DFT results

Within r2SCAN molecular dynamics, the recoil ejection of GeH from the surface of Si0.5Ge0.5(100), with OH on each dimer's Si and H on its Ge, on alternate sides of the row (kick along the outward normal to the group GeH as a whole, which has 1 Ge-Ge and 2 Ge-Si bonds to the surface and whose Ge lies 2.12 Å below the highest atom, 1.22 nm² cell at 0 K, one trajectory after a recoil of 8.166 eV) is found to have a GeH kinetic energy perpendicular to the surface at 11.8 fs of 7.22 eV, a GeH kinetic energy perpendicular to the surface at 23.8 fs of 5.36 eV, a GeH kinetic energy perpendicular to the surface at 38.8 fs of 3.33 eV, a GeH kinetic energy perpendicular to the surface at 57.32 fs of 2.01 eV, a GeH kinetic energy perpendicular to the surface at 82.86 fs of 1.21 eV and a GeH kinetic energy perpendicular to the surface at 112.17 fs of 1.07 eV.